rearranged amorphous Al<sub>2</sub>O<sub>3</sub> with OH, then modified by adding 0.9 HCl per nm², recoil ejection of AlCl from the surface, kick along the outward normal to the group fragment of 1 Al and 1 Cl as a whole, which has 4 Al-O bonds to the surface and whose Al lies 2.50 Å below the highest atom, 1.11 nm² cell at 0 K by r²SCAN molecular dynamics (remark: not checked against measurements; a learned potential made the glass; it's so stretched that it may come apart) => outward kinetic energy left to the fragment of 1 Al and 1 Cl once it has escaped (estimated after a recoil of 20.39 eV) 2.30 eV